According to HSE06+BSE, BI3 (P63/m) (at p = 4 GPa) has a binding energy Eb of the lowest-energy direct exciton of 0.654 eV.